MoV$_7$Bi$_8$O$_{32}$ in C2; r²SCAN; energy of formation -2.1 eV per atom
InY$_4$Te$_3$ in Cmmm, (010)-oriented surface; BEEF-vdW, on RPBE's structures; adsorption energy of H by BEEF-vdW -0.20 eV
CuMgAs in Pnma; r²SCAN; energy of formation -0.4 eV per atom
yttrium heptatantalate in P$\bar{6}$c2, interstitial Na (Na$_{i}$); the study of a defect (r²SCAN, against HSE06's band edges); defect's formation energy in mid-gap, under the growth that favours it -1.16 eV; interstitial's formation energy in mid-gap, from its element -2.89 eV